Computed values

Formula; Space group; Theory; Unscreened plasma frequency [eV]; vF,rms [×10⁵ m/s]; λ × ρ0 [×10⁻¹⁶ Ω m²]; Smallest intraband plasma frequency [eV]; ħω_p (max) [eV]; Figure of merit ρλ along the optimal transport axis [×10⁻¹⁶ Ω m²]
Mg2IrPd; P4/mmm; r²SCAN; 5.93; 8.62; 12.9; 5.67; 6.05; 12.2